Simulation summary

molybdenite (molybdenum disulfide) [P63/mmc], defect pair of substitutional nitrogen on the sulfur site and substitutional chlorine on the sulfur site (N_S–Cl_S), 2H polytype, lattice fixed to experiment, defect charge -1, point group Cs / RPBE / average N–Mo bond length over 3 bonds to the defect N: 1.997 Å